{"compound": "tetragonal Mg2Ta2FeCoIr2", "space_group": "P-4m2", "method": "r2SCAN", "C11 [GPa]": 319, "C12 [GPa]": 80.9, "C13 [GPa]": 127, "C33 [GPa]": 238, "C44 [GPa]": 113, "C66 [GPa]": 59.0}
{"compound": "triclinic FeGa2SeS3", "space_group": "P1", "method": "r2SCAN", "C24 [GPa]": -3.3, "C25 [GPa]": -0.5, "C26 [GPa]": 2.6, "C34 [GPa]": -2.7, "C35 [GPa]": -2.7, "C36 [GPa]": 1.2}
{"compound": "monoclinic Y4SiSe2S", "space_group": "P2/m", "method": "r2SCAN", "C44 [GPa]": 67.3, "C55 [GPa]": 67.1, "C66 [GPa]": 53.8, "C15 [GPa]": -21.9, "C25 [GPa]": 20.9, "C35 [GPa]": 0.5}
{"compound": "tetragonal AgAu6Ge", "space_group": "P4/mmm", "method": "r2SCAN", "C11 [GPa]": 137, "C12 [GPa]": 130, "C13 [GPa]": 126, "C33 [GPa]": 139, "C44 [GPa]": 8.3, "C66 [GPa]": 14.0}
{"compound": "orthorhombic Mg3TiO2(BO3)2", "space_group": "Pmc21", "method": "r2SCAN", "C44 [GPa]": 100, "C55 [GPa]": 43.8, "C66 [GPa]": 52.3}
{"compound": "orthorhombic ScMoGe", "space_group": "Pnma", "method": "r2SCAN", "C11 [GPa]": 241, "C12 [GPa]": 109, "C13 [GPa]": 79.7, "C22 [GPa]": 187, "C23 [GPa]": 97.2, "C33 [GPa]": 294}
{"compound": "orthorhombic Ba2Pd2In", "space_group": "Cmmm", "method": "r2SCAN", "C44 [GPa]": 18.1, "C55 [GPa]": 27.3, "C66 [GPa]": 20.1}
{"compound": "Cu2TeSe", "space_group": "R3m", "method": "r2SCAN", "C11 [GPa]": 83.2, "C12 [GPa]": 62.2, "C13 [GPa]": 58.8, "C33 [GPa]": 90.0, "C44 [GPa]": 8.1, "C14 [GPa]": -5.4}
{"compound": "monoclinic Sr3Mg2Cu4", "space_group": "C2/m", "method": "r2SCAN", "C46 [GPa]": -0.3}
{"compound": "monoclinic CoGaSn", "space_group": "C2/m", "method": "r2SCAN", "C46 [GPa]": 22.0}
{"compound": "monoclinic Cu2AgAu2Zn2", "space_group": "C2/m", "method": "r2SCAN", "C11 [GPa]": 175, "C12 [GPa]": 124, "C13 [GPa]": 109, "C22 [GPa]": 147, "C23 [GPa]": 123, "C33 [GPa]": 145}
{"compound": "tetragonal Nb2RhPt", "space_group": "P4/mmm", "method": "r2SCAN", "C11 [GPa]": 312, "C12 [GPa]": 239, "C13 [GPa]": 166, "C33 [GPa]": 428, "C44 [GPa]": 135, "C66 [GPa]": 153}
{"compound": "monoclinic Zr4Ir3Pt", "space_group": "Pm", "method": "r2SCAN", "C46 [GPa]": -0.3}
{"compound": "Ba2Mg6In3", "space_group": "P-62m", "method": "r2SCAN", "C11 [GPa]": 50.9, "C12 [GPa]": 21.6, "C13 [GPa]": 22.4, "C33 [GPa]": 49.0, "C44 [GPa]": 18.7}
{"compound": "Zr3Pd3In2Al", "space_group": "Amm2", "method": "r2SCAN", "C11 [GPa]": 160, "C12 [GPa]": 105, "C13 [GPa]": 121, "C22 [GPa]": 222, "C23 [GPa]": 89.4, "C33 [GPa]": 211}
{"compound": "C40H24F4N2O8Rh2", "space_group": "P-1", "method": "r²SCAN+rVV10", "C44 [GPa]": 3.6, "C55 [GPa]": 4.5, "C66 [GPa]": 2.9, "C14 [GPa]": -1.6, "C15 [GPa]": 0.6, "C16 [GPa]": -2.1}
{"compound": "monoclinic copper selenite (CuSeO3)", "space_group": "C2/m", "method": "r²SCAN+rVV10", "C44 [GPa]": 22.0, "C55 [GPa]": 21.3, "C66 [GPa]": 25.4, "C15 [GPa]": -5.3, "C25 [GPa]": 8.2, "C35 [GPa]": -3.3}
{"compound": "triclinic AuGe12Si16P3", "space_group": "P1", "method": "r2SCAN", "C24 [GPa]": 6.3, "C25 [GPa]": -5.9, "C26 [GPa]": -0.3, "C34 [GPa]": -4.7, "C35 [GPa]": 8.7, "C36 [GPa]": 11.3}
{"compound": "Cd3(C4O4)2(OH)2", "space_group": "C2/m", "method": "r²SCAN+rVV10", "C44 [GPa]": 21.0, "C55 [GPa]": 25.4, "C66 [GPa]": 22.1, "C15 [GPa]": 12.9, "C25 [GPa]": 8.1, "C35 [GPa]": 15.4}
{"compound": "rhombohedral Tl6TeO6", "space_group": "R-3", "method": "r2SCAN", "C11 [GPa]": 52.5, "C12 [GPa]": 26.5, "C13 [GPa]": 23.1, "C33 [GPa]": 49.0, "C44 [GPa]": 9.7, "C14 [GPa]": -3.2}
{"compound": "hexagonal YAgZn", "space_group": "P63/mmc", "method": "r2SCAN", "C11 [GPa]": 136, "C12 [GPa]": 74.7, "C13 [GPa]": 52.2, "C33 [GPa]": 65.3, "C44 [GPa]": 14.1}
{"compound": "monoclinic Mg16AuAl12", "space_group": "Cm", "method": "r2SCAN", "C11 [GPa]": 104, "C12 [GPa]": 31.7, "C13 [GPa]": 34.2, "C22 [GPa]": 88.2, "C23 [GPa]": 46.3, "C33 [GPa]": 87.5}
{"compound": "TaNbW4", "space_group": "C2/m", "method": "r2SCAN", "C46 [GPa]": 0.6}
{"compound": "monoclinic C13H11N3O3", "space_group": "Pc", "method": "r²SCAN+rVV10", "C11 [GPa]": 20.6, "C12 [GPa]": 16.2, "C13 [GPa]": 14.0, "C22 [GPa]": 20.6, "C23 [GPa]": 10.6, "C33 [GPa]": 20.3}